Relaxed structures from a DFT study of Si on Hf's site next to Ti on Hf's site in HfO2 (Pca21)

They can include metastable forms, forms that only their symmetry keeps from distorting, and reference structures, such as a clean host or a free molecule. Many lattices were held, and may come from another functional. Learned potentials proposed many of the starting structures, and made any amorphous part.

A supercell with the defect (46 Hf, 96 O, 1 Si and 1 Ti atoms, charge +1, net moment 1 μB), relaxed in HSE06:
144
Lattice="-5.2461 -10.0602 5.0588 -5.2461 5.0301 -10.1176 5.2461 -5.0301 -10.1176" pbc="T T T"
Hf -0.131 -1.131 -17.798
O -1.39 0.196 -16.559
O -1.416 -4.836 -16.439
O -0.704 -2.147 -15.937
Hf 0.155 -3.828 -15.193
Hf -2.438 -1.163 -15.212
Hf -2.446 -6.166 -15.15
Si -4.77 -8.966 -14.957
O -1.216 0.198 -13.971
O -3.841 -5.237 -13.892
O -1.227 -4.834 -13.918
O -3.819 -0.192 -13.907
O -4.549 -7.997 -13.434
O -1.914 -7.204 -13.383
O -4.547 -2.862 -13.38
O 0.69 -2.829 -13.401
O -1.924 -2.161 -13.395
Hf -2.722 -8.911 -12.671
Hf 2.42 -3.86 -12.68
Hf -0.188 -1.159 -12.675
Hf -2.802 1.193 -12.675
Hf -5.39 -6.261 -12.638
Hf -0.183 -6.191 -12.638
Hf -2.807 -3.84 -12.635
O 3.53 -5.106 -11.601
O -3.999 -10.259 -11.456
O -1.396 -9.887 -11.363
O -4.056 -5.212 -11.372
O 1.075 -5.162 -11.366
O -1.47 -4.84 -11.374
O -4.026 -0.096 -11.374
O -1.418 0.219 -11.402
O -3.35 -7.871 -10.901
O -0.735 -7.212 -10.854
O -3.358 -2.819 -10.867
O -0.701 -2.161 -10.873
O -5.96 -7.217 -10.844
O 2.006 -2.855 -10.846
O -5.956 -2.169 -10.811
O -3.284 2.371 -10.823
Hf -5.046 -8.889 -10.151
Hf -2.437 -11.253 -10.111
Hf 0.177 -8.862 -10.123
Hf -2.465 -6.21 -10.113
Hf 2.779 -6.193 -10.13
Hf -5.086 -3.867 -10.098
Hf 0.149 -3.837 -10.101
Hf -2.451 -1.163 -10.124
Hf -5.087 1.192 -10.094
O 4.341 -4.827 -9.156
O -3.822 -10.235 -8.882
O -3.829 -0.187 -8.856
O -1.214 0.185 -8.866
O -1.188 -9.867 -8.84
O -3.833 -5.216 -8.838
O 1.485 -5.154 -8.841
O -1.186 -4.856 -8.847
O -6.464 -4.832 -8.809
O -6.454 0.199 -8.847
O -1.879 -12.23 -8.294
O -4.524 -7.89 -8.314
O 0.743 -7.846 -8.336
O -7.135 -7.217 -8.329
O -1.909 -7.226 -8.321
O 3.362 -7.148 -8.305
O -4.544 -2.854 -8.313
O 0.722 -2.809 -8.335
O -7.209 -2.173 -8.254
O -1.913 -2.191 -8.346
O -4.514 2.188 -8.317
Hf -0.126 -11.223 -7.645
Hf -2.788 -8.903 -7.574
Hf 2.468 -8.843 -7.581
Hf -5.444 -6.21 -7.571
Hf -0.177 -6.206 -7.572
Hf -2.813 -3.85 -7.566
Hf -5.444 -1.195 -7.581
Hf -0.2 -1.171 -7.572
Hf -2.808 1.151 -7.582
Hf -8.138 -3.87 -7.485
Hf 2.42 -3.796 -7.545
O -1.424 0.171 -6.35
O -4.045 -10.258 -6.329
O 1.204 -10.271 -6.314
O -1.402 -10.064 -6.299
O -4.094 -5.209 -6.306
O 1.19 -5.202 -6.307
O -6.837 -4.974 -6.251
O -9.675 -4.869 -6.301
O -1.446 -4.875 -6.311
O -4.061 -0.179 -6.336
O -3.321 -7.915 -5.783
O 1.911 -7.893 -5.781
O -0.73 -7.271 -5.823
O -3.371 -2.845 -5.799
O 1.905 -2.849 -5.768
O -6.038 -2.236 -5.808
O -0.731 -2.2 -5.828
O -3.319 2.163 -5.783
O -0.468 -12.662 -5.67
O -5.937 -7.197 -5.726
O -8.706 -2.857 -5.606
Hf -5.065 -8.908 -5.055
Hf -2.459 -1.178 -5.056
Hf -2.508 -11.239 -4.98
Hf 0.171 -8.903 -5.034
Ti -7.533 -6.362 -4.971
Hf -2.451 -6.224 -5.04
Hf -5.087 -3.857 -5.018
Hf 0.153 -3.839 -5.009
O -8.941 -5.142 -3.976
O -1.212 0.199 -3.854
O -3.834 -10.243 -3.793
O -1.196 -9.91 -3.78
O -3.796 -5.218 -3.779
O -6.387 -4.877 -3.754
O -1.187 -4.886 -3.785
O -3.859 -0.198 -3.806
O -4.526 -7.898 -3.257
O -7.151 -7.201 -3.3
O -1.89 -7.227 -3.257
O -4.538 -2.853 -3.256
O -1.891 -2.229 -3.344
O -1.905 -12.229 -3.231
O 0.715 -2.849 -3.234
Hf -2.775 -8.884 -2.506
Hf -5.363 -6.209 -2.504
Hf -0.157 -6.205 -2.498
Hf -2.771 -3.848 -2.523
Hf -0.224 -1.124 -2.477
O -1.421 -4.866 -1.255
O -4.034 -10.258 -1.246
O -1.406 -9.885 -1.247
O -4.029 -5.214 -1.244
O -3.324 -7.881 -0.751
O -3.347 -2.835 -0.756
O -5.959 -7.227 -0.743
O -0.718 -2.225 -0.74
Hf -2.447 -11.218 0.033
Hf -5.07 -8.893 0.002
Hf -2.458 -6.22 0.029
O -3.828 -10.257 1.334
O -3.835 -5.188 1.279
O -4.508 -7.841 1.732
